Q: What does PET-OMat-S (machine-learned potential) give for Ir₂Nb₂Mg (P4/mbm, No. 127)?
A: The C44 is 73.12 GPa and the Voigt-Reuss-Hill Poisson ratio ν_VRH is 0.389.

Task: estimate the PET-MAD-S 1.6 (machine-learned potential) result for Mo₃Ti₄ (Cm, No. 8).
Answer: lowest zone-center optical phonon frequency (negative if imaginary) 122.0 cm^-1

Task: estimate the PBEsol result for a (112̄0)-oriented Al₅Co₂ surface (R3̄m, No. 166) (6.9 Å slab).
Answer: electronic density of states near the Fermi level (within about 0.2 eV) 0.744 states/eV per atom, spin polarization around the Fermi energy -32.17 % and highest spin moment of any atom 1.159 μ_B

Task: estimate the HSE06 result for CuMgP (P6₃mc, No. 186) (remark: doubtful: it includes the strain energy of another functional's geometry).
Answer: formation enthalpy -0.48 eV/atom

Q: What does HSE06 give for NiRb₃O₂ (P4₂/mnm, No. 136)?
A: The lattice parameter a is 6.300 Å and the lattice parameter c is 7.392 Å.

Task: estimate the optB88-vdW result for W₃TaS₄Se₄ (Pm, No. 6).
Answer: electronic density of states near the Fermi level (within about 0.4 eV) 0.286 states/eV per atom

Q: What does HSE06 give for Zr₆Si₂O₁₅F (Cm, No. 8) (far configuration) (remark: doubtful: the cells may differ in a second way, such as a distortion that only some of them made, so their differences needn't come from the stated change)?
A: The calculated maximum gap around the Fermi energy is 4.220 eV and the calculated occupied-unoccupied gap is 1.034 eV.

Task: estimate the HSE06 result for a (100)-oriented InCu₃ surface (I4/mmm, No. 139) (3.8 Å slab) (remark: doubtful: it includes the strain energy of another functional's geometry).
Answer: E_surf 1.10 J m-2

Task: estimate the r²SCAN-L result for Cd₄SnSeTe₄ (Fmmm, No. 69).
Answer: calculated band gap 0.00 eV

Task: estimate the r²SCAN+rVV10 result for a (111)-oriented Ni₈N surface (Fm3̄m, No. 225) (12.3 Å slab).
Answer: electronic density of states near the Fermi level (within about 0.2 eV) 1.188 states/eV per atom, spin polarization around the Fermi energy -52.12 % and highest spin moment of any atom 1.000 μ_B

Q: What does rev-vdW-DF2 give for a (100)-oriented CrB-type GaLa surface (8.9 Å slab)?
A: The electronic density of states near the Fermi level (within about 0.2 eV) is 1.000 states/eV per atom.

Experiment gives TiMgO3 (geikielite (hexagonal), R-3) a refractive index of 2.19 (mean index).
Task: estimate the optPBE-vdW result for LiNbO3-type TiMgO₃.
Answer: onset of the high-absorption region (α ≥ 10/μm) 3.541 eV, optical reflectivity at a wavelength of 589 nm 18.06 %, refractive index at 589 nm 2.478, absorption index k at 589 nm 0.000, refractive index at 193 nm 2.288 and absorption index k at 193 nm 1.308

Task: estimate the rVV10 result for an atomically thin sheet of V₂MgO₂F₈ (C2/m, No. 12) (3 layers thick).
Answer: electron affinity 6.61 eV

Q: What does HSE06 give for an Y_Sc× center in ScYMg₁₄ (P4/mmm, No. 123) (64 atoms/cell)?
A: The electronic density of states near the Fermi level (within about 0.4 eV) is 0.414 states/eV per atom.

Task: estimate the r²SCAN+SOC result for Hf substituting for Ti in TiCoSi (P-62m) (1 in 9).
Answer: energy of substitution 0.10 eV

Task: estimate the PBEsol result for a (110)-oriented Al₃Ni₂Mn surface (P4/mmm, No. 123) (4.0 Å slab).
Answer: mean NN distance 2.454 Å, film thickness measured between the outermost atomic centers 2.285 Å and minimum distance between any two atoms 2.423 Å

Q: What does r2SCAN give for a (100)-oriented Ac₂MgO₄ surface (I4/mmm, No. 139) (9.8 Å slab)?
A: The IP is 3.82 eV.

Task: estimate the PET-OMat-S (machine-learned potential) result for InZnZr₂ (I4/mmm, No. 139).
Answer: C44 79.52 GPa, Voigt-Reuss-Hill Poisson ratio ν_VRH 0.331, polycrystalline P-wave velocity 4.328 km/s, transverse acoustic velocity vT in polycrystalline form 2.173 km/s and elastic-constant Debye temperature TD 265.4 K

Task: estimate the rVV10 result for an atomically thin sheet of FeNbS₅ (P2₁/m, No. 11) (2 layers thick).
Answer: workfunction 4.97 eV

Q: What does TASK give for a (001)-oriented SnAgBa surface (P2₁3, No. 198) (14.5 Å slab)?
A: The calculated band gap is 0.00 eV.

Q: What does HSE06 give for an In_Cd center in CdMgCs₂P₂ (P4̄m2, No. 115) (substitution level 1/8)?
A: The calculated maximum gap around the Fermi energy is 1.394 eV and the calculated occupied-unoccupied gap is 0.000 eV.

Q: What does r²SCAN+rVV10 give for Mn substituting for Ni in SrNiCuZn (R3m) (1 in 8)?
A: The electronic density of states near the Fermi level (within about 0.4 eV) is 0.483 states/eV per atom, the spin polarization around the Fermi energy is -2.66 %, the net spin magnetisation per cell is 4.062 μ_B and the highest spin moment of any atom is 3.986 μ_B.

Q: What does HSE06 give for Fe substituting for V in Li3VOF5 (P1) (1 in 4) (remark: doubtful: the cell isn't fully relaxed)?
A: The calculated maximum gap around the Fermi energy is 2.323 eV, the calculated occupied-unoccupied gap is 2.323 eV, the net spin magnetisation per cell is 7 μ_B and the highest spin moment of any atom is 3.174 μ_B.

Task: estimate the optB88-vdW result for a (100)-oriented Rh₂LaP₂ surface (I4/mmm, No. 139) (4.1 Å slab).
Answer: electronic density of states near the Fermi level (within about 0.2 eV) 0.971 states/eV per atom

Task: estimate the v2-sregTM result for a (010)-oriented Al₅Ti surface (C2/m, No. 12) (12.8 Å slab).
Answer: workfunction 4.00 eV

Task: estimate the HSE06 result for VAuAg₂S₄ (I4̄2m, No. 121) (remark: doubtful).
Answer: calculated direct gap Eg,dir 1.237 eV

Task: estimate the HSE06+D3(BJ) result for Pt₅SSe₅Te₄ (P3m1, No. 156).
Answer: electronic density of states near the Fermi level (within about 0.4 eV) 0.251 states/eV per atom

Q: What does N12 give for Sr₃BaO₃ (R3m, No. 160)?
A: The formation enthalpy is -2.04 eV/atom.

Q: What does r²SCAN+rVV10 give for the (100) surface of Ta3Ni4 (I4/mmm) (6.3 Å film)?
A: The calculated band gap is 0.00 eV.

Q: What does HSE06 give for the (100) surface of Sc2Pt5Zn (Pbam) (8.3 Å film) (remark: doubtful: it includes the strain energy of another functional's geometry)?
A: The E_surf is 2.08 J m-2.

Task: estimate the r²SCAN+D3(BJ)-ATM result for a V_Sn× center (site 1 of 2) in MoWSn₂S₈ (P3m1, No. 156) (36-atom host supercell, chemical potentials taken from the elemental phases).
Answer: E_form 3.87 eV

Q: What does r²SCAN+D3(BJ)-ATM give for a Sᵢ× center in Sn₄TaS₇Se₃ (P3m1, No. 156) (45-atom host supercell, chemical potentials taken from the elemental phases)?
A: The E_form is 1.49 eV.